First-principles data

Task: estimate the DFT-PBEsol result for AgRb2S4Ta [Fddd].
Answer: hole conductivity effective mass (directional harmonic mean) 1.497 m_0

Q: What does PET-OMat-S (machine-learned potential) give for Ba3SeTe2 [P-6m2] (remark: without LO-TO splitting)?
A: The highest-frequency Γ mode without LO–TO splitting is 136 cm⁻¹.

Q: What does rev-vdW-DF2 give for CuO2Sn [P4mm] (+0.5% biaxial strain in the (001) plane)?
A: The length of lattice vector a is 3.847 Å, the length of lattice vector c is 4.324 Å, the mass density is 5.561 g/cc, the mean nearest-neighbour (NN) spacing is 2.032 Å, the shortest bond length from Cu to its first coordination sphere is 1.954 Å and the longest Cu bond length in the first coordination shell is 1.954 Å.

Q: What does DFT-PBE give for CaCuO12V4 [P-1]?
A: The total magnetic moment per atom is 0.06 Bohr magnetons per atom.

Q: What does RPBE give for CuGa2 [P4/mmm]?
A: The electronic density of states near the Fermi level (within about 0.2 eV) is 0.361 states/eV per atom.

Task: estimate the PBE+D3 result for ordered AlSe0.75S0.25 [P3m1].
Answer: conduction-band effective mass 0.73 m_0

Q: What does r²SCAN+D3(BJ) give for behierite (BO4Ta)?
A: The static relative permittivity is 14.2.

Q: What does HSE03 give for Ti3Pt3Ge2Si [C222] (remark: doubtful: it includes the strain energy of another functional's geometry)?
A: The total energy with respect to the I-4m2-ordered phase is -0.567 meV per atom.

Task: estimate the AM05 result for LaScO3 [P3m1] (at 8 GPa).
Answer: conduction-band effective mass 1.07 m_0

Task: estimate the revPBE result for AuCoCuIn [F-43m].
Answer: electronic density of states near the Fermi level (within about 0.2 eV) 0.671 states/eV per atom, average Fermi velocity 4.396 10⁵ m/s, spin polarization P close to the Fermi level -33.96 % and maximum local spin moment 0.668 Bohr magnetons

Q: What does MACE-MPA-0 (machine-learned potential) give for Cd6S2Se3Te [P31m]?
A: The volume per atom is 29.8 Å³/atom.

Q: What does revTPSS give for ordered PdCoSe0.5S0.5Te [P3m1]?
A: The electronic density of states near the Fermi level (within about 0.2 eV) is 0.741 states/eV per atom.

Task: estimate the PW91 result for Hf5C2N3 [I4/mmm] (+2.4% uniaxial strain along [001]).
Answer: electronic density of states near the Fermi level (within about 0.2 eV) 0.241 states/eV per atom

Task: estimate the HSEsol result for B4Al2N5P [P3m1].
Answer: theoretical electronic band gap 0.00 eV

Task: estimate the DFT-r2SCAN result for MnO2Zn [P-6m2] (remark: not the ground state).
Answer: theoretical electronic band gap 0.00 eV

Task: estimate the bond-order (force field) result for ordered CdSe0.25Te0.75 [P3m1] (+2% biaxial strain in the (0001) plane, other dimensions held).
Answer: E_strained − E_unstrained 7.323 meV per atom and direction-averaged in-plane stress σip (positive for tension) 1.734 GPa